DFT results

Fe3CoNi [Fmm2] by MEAM (force field) -> lowest Γ-point phonon frequency excluding acoustic modes (imaginary reported as negative) 67.30 cm-1
Ta2TiMoC2 [P3m1, No. 156] by PET-OMAD-S (machine-learned potential) -> lowest Γ-point phonon frequency excluding acoustic modes (imaginary reported as negative) 51.25 cm-1
LiMgF3 [Pm-3m, No. 221] by GGA-PBE -> lowest Γ-point phonon frequency excluding acoustic modes (imaginary reported as negative) -233.2 cm-1, mean high-frequency relative permittivity 2.414, zero-frequency electronic refractive index (directional average) 1.554, ne − no 0.000
Nb4CrN5 [C2/m, No. 12] by PET-OMat-S (machine-learned potential) -> lowest Γ-point phonon frequency excluding acoustic modes (imaginary reported as negative) -39.86 cm-1
H2MnO2, sheet, +1% biaxial strain in its plane by PW91 -> lowest Γ-point phonon frequency excluding acoustic modes (imaginary reported as negative) 213.7 cm-1
Ba3GeS4 [Pm-3m, No. 221] by GGA-PBEsol -> lowest Γ-point phonon frequency excluding acoustic modes (imaginary reported as negative) -214.1 cm-1
CuPt-ordered InGaSb2 [R3m] by WC -> lowest Γ-point phonon frequency excluding acoustic modes (imaginary reported as negative) 35.27 cm-1
Ca2NbPbO6 [P4/mmm, No. 123] by MACE-MPA-0 (machine-learned potential) -> lowest Γ-point phonon frequency excluding acoustic modes (imaginary reported as negative) -209.9 cm-1
ordered Si0.5Sn0.5 [Pmma, No. 51], biaxially strained by -3.6% in the (100) plane, cell otherwise fixed by vdW-DF-C09 -> lowest Γ-point phonon frequency excluding acoustic modes (imaginary reported as negative) -40.49 cm-1
TaZr2TiSi8 [Amm2] by PET-OMAD-S (machine-learned potential) -> lowest Γ-point phonon frequency excluding acoustic modes (imaginary reported as negative) 127.2 cm-1
HfWO5 [Pm, No. 6] by PET-OMAD-S (machine-learned potential) -> lowest Γ-point phonon frequency excluding acoustic modes (imaginary reported as negative) -79.28 cm-1
HfSnTe4 [I-4, No. 82] by MACE-MPA-0 (machine-learned potential) -> lowest Γ-point phonon frequency excluding acoustic modes (imaginary reported as negative) 33.84 cm-1
NiPdSi [F-43m, No. 216] by PET-OMat-S (machine-learned potential) -> lowest Γ-point phonon frequency excluding acoustic modes (imaginary reported as negative) 206.6 cm-1
fluorite-type nickel disilicide, uniaxial strain ε = +3.6% along [001] by PET-OMat-S (machine-learned potential) -> lowest Γ-point phonon frequency excluding acoustic modes (imaginary reported as negative) 260.7 cm-1
AgZn2GaO4 [P2/m, No. 10] by MACE-MPA-0 (machine-learned potential) -> lowest Γ-point phonon frequency excluding acoustic modes (imaginary reported as negative) -67.37 cm-1
hexagonal lanthanum oxide, -3% equibiaxial strain in (0001) by revPBE -> lowest Γ-point phonon frequency excluding acoustic modes (imaginary reported as negative) 93.03 cm-1, mean high-frequency relative permittivity 4.699, zero-frequency electronic refractive index (directional average) 2.168, ne − no -0.070; vs experimental value: unstrained La2O3 (P-3m1): electronic permittivity = 4 (from refractive index squared), refractive index = 1.89 (at 2000 nm)